Crystal; Space group; Theory; Remark; Result
GaN2Sc; C2/m; BEEF-vdW; -; volume per atom 11 A^3/atom
SnPbAuBr7; P1; vdW-DF-cx; doubtful; harmonic mean of the directional hole effective masses 1.162 m0
Br6Cs2FrI3; C2/m; PET-MAD-S 1.6 (machine-learned potential); -; volume per atom 40 A^3/atom
NiRu2; P-3m1; HSE06; doubtful: it includes the strain energy of another functional's geometry; formation energy 0.3 eV/atom